Calculated properties

SiH2Cl2 adsorbed on Si-terminated C54-TiSi2(111) precovered with 5.9 I per nm², 1.36 nm² cell by RPBE//rev-vdW-DF2 (remark: the same calculation in rev-vdW-DF2 missed its lab check on clean surfaces; the surface itself rearranges; the layer rearranges into a lower form than its reference) → adsorption energy (negative if bound) 0.23 eV
Mo(PhEt)2 adsorbed on Mo(321) precovered with 5.4 CO per nm², 1.67 nm² cell, PhEt: ethylbenzene by optB88-vdW//rev-vdW-DF2 (remark: the same calculation in rev-vdW-DF2 missed its lab check on clean surfaces; an adsorbate's ring lies on the surface, and has nearly left its metal) → adsorption energy (negative if bound) -4.32 eV, change in adsorption energy from the clean surface (positive if weaker) 1.21 eV
ZnEt2 adsorbed on bare monoclinic ZrO2(001), undissociated, 0.93 molecules/nm² by RPBE-D3//r²SCAN+rVV10 (remark: not checked against measurements; the surface is metastable, as it has a lower form) → adsorption energy (negative if bound) -0.91 eV
SiH2Cl2(ads) on NiSi2(111) (Si-term., 5.2 CH2CHCH2/nm² preadsorbed), 1.15 nm² surface supercell by r²SCAN+rVV10//rev-vdW-DF2 (remark: the same calculation in rev-vdW-DF2 missed its lab check on clean surfaces; the surface itself rearranges; the layer has a lower arrangement that the search missed; the search may have missed a lower arrangement of the layer) → adsorption energy (negative if bound) -0.39 eV, change in adsorption energy from the clean surface (positive if weaker) -0.03 eV